With MS-PBEl, we obtain for Pt2S6Zr [C2/m, No. 12] (remark: doubtful: it includes the strain energy of another functional's geometry) a formation enthalpy of -0.67 eV per atom.
Calculations on Ba4BrPTe2 [I4/mmm, No. 139] with PET-OMAD-S+D3(BJ) (machine-learned potential) yield a formation enthalpy of -1.67 eV per atom.
With HSE, we obtain for Cd2O8V3 [C2/m, No. 12] (remark: doubtful: it includes the strain energy of another functional's geometry) a formation enthalpy of -2.21 eV per atom.
With r²SCAN, we obtain for AlAs6Be2GaSi2 [P1, No. 1] a formation enthalpy of -0.35 eV per atom.